Ru(Me-amd)2(CO)2 adsorbed on Ru(10-15) precovered with 5.9 CH3 per nm² (1.69 nm² cell, Me-amd: N,N'-dimethylacetamidinate) was studied in r²SCAN+rVV10//rev-vdW-DF2 (remark: the same calculation in rev-vdW-DF2 missed its lab check on clean surfaces; the layer rearranges into a higher form than its reference, and a lower one may exist; the search may have missed a lower arrangement of the layer), where its surface binding energy of the adsorbate, E_b (negative if bound) equals -2.66 eV.
Within rev-vdW-DF2, HCHO on Mo(110) in the presence of preadsorbed acac (2.3 ligands/nm²) (1.75 nm² cell, acac: acetylacetonate) (remark: this method missed its lab check on clean surfaces; the layer has a lower arrangement that the search missed) is found to have a surface binding energy of the adsorbate, E_b (negative if bound) of -2.02 eV.
Within rev-vdW-DF2, Ir(acac)3 adsorbed on Ir(211) precovered with 1.1 acac per nm² (1.82 nm² cell, acac: acetylacetonate) (remark: this method missed its lab check on clean surfaces) is found to have a surface binding energy of the adsorbate, E_b (negative if bound) of -2.64 eV and a change in E_ads with respect to the pristine surface (positive = less strongly bound) of 0.58 eV.